DFT results

1. Sc2AlO (space group P6_3/mmc, #194): r2SCAN shear modulus 83 GPa, modulus of elasticity 201 GPa